{"formula": "bulk 2H-molybdenum disulfide", "case": "ruthenium diffusing interstitially, net charge 0", "xc": "RPA+ on HSE06's orbitals", "remark": "At the highest saddle the closed shell isn't the lowest electronic state; If the spin changes on the way, to 2 unpaired electrons, the barrier in r2SCAN could be as low as 0.87 eV; If the spin changes on the way, to 2 unpaired electrons, the barrier in HSE06 could be as low as 0.78 eV; The program warned of gap_may_close; this method missed its lab check", "migration barrier (within the (0 0 1) plane) [eV]": 1.11}
{"formula": "zinc-blende gallium arsenide", "case": "sulfur diffusing interstitially, net charge 0", "xc": "CCSD(T) embedded in RPA+", "remark": "The region's orbitals weren't clearly set apart from the rest in both structures, so the two regions may not be alike", "migration barrier (in all three dimensions) [eV]": 0.84}